Calculated properties

At the PET-OMat-S (machine-learned potential) level, TiMoAl2 in No. 44 shows an energy of formation of -0.28 eV per atom.
According to HSE06, SrCa2Mg3O6 in C2/m has an energy of formation of -2.74 eV per atom.
At the PET-OMat-S (machine-learned potential) level, Ru5Ni6Co in No. 71 shows an energy of formation of 0.16 eV per atom.
At the SOGGA level, Zr5Te6 in P-3m1 shows an energy of formation of -0.97 eV per atom.
According to PET-OMAD-S (machine-learned potential), ordered In4.5Ga0.5Pb in No. 47 (remark: doubtful: it relaxed to a cell whose proportions differ from the given one's by over 8%) has an energy of formation of 0.02 eV per atom.
At the r2SCAN level, Zr2MoGe2 in No. 127 shows an energy of formation of -0.75 eV per atom.
At the rev-vdW-DF2 level, ZrTiPt2Se6Te2 in No. 8 shows an energy of formation of -0.76 eV per atom.
At the HSE06 level, Co2AgCu2Al5 in No. 8 (remark: doubtful: it includes the strain energy of another functional's geometry) shows an energy of formation of -0.14 eV per atom.
At the r2SCAN level, KRbU2O6 in No. 225 shows an energy of formation of -3.27 eV per atom.
At the PBEsol level, FePdSb4 in No. 14 shows an energy of formation of -0.16 eV per atom.
According to r2SCAN+rVV10, NiNbP2 in No. 194 has an energy of formation of -0.83 eV per atom.
According to LAK, Pb2Bi2S5 in No. 164 (remark: doubtful: it includes the strain energy of another functional's geometry) has an energy of formation of -0.53 eV per atom.
According to rMS-RPBEl, Ti3GaO6 in No. 146 (remark: doubtful: it includes the strain energy of another functional's geometry) has an energy of formation of -2.43 eV per atom.
At the r2SCAN+SOC level, ScIrAl2 in No. 63 shows an energy of formation of -0.91 eV per atom.
According to PBEsol, ordered Mg0.5Zn0.5Pt3 in No. 225 has an energy of formation of -0.44 eV per atom.
At the PBEsol level, Mn3Ge in No. 221 shows an energy of formation of -0.07 eV per atom.
According to SevenNet-l3i5 (machine-learned potential), Hg3S2Se in Cc has an energy of formation of -0.16 eV per atom.
At the r2SCAN level, Li4OBrCl in No. 63 shows an energy of formation of -1.98 eV per atom.
According to optB86b-vdW, β-Mn-type Mo3Al2C (remark: doubtful: it includes the strain energy of another functional's geometry) has an energy of formation of -0.20 eV per atom.
According to PBEsol, Sr2CaP2O8 in R-3m has an energy of formation of -3.00 eV per atom.
According to PBEsol, CuTeSe in No. 198 has an energy of formation of -0.07 eV per atom.
According to SevenNet-0+D3(BJ) (machine-learned potential), GaAl2Se3 in No. 12 has an energy of formation of -0.63 eV per atom.
According to PBEsol, CuHg2InSe4 in Cm has an energy of formation of -0.28 eV per atom.
According to HSE06, NbV2Cr21 in No. 12 (remark: doubtful: the reference from which the result counts may be unsound) has an energy of formation of 0.90 eV per atom.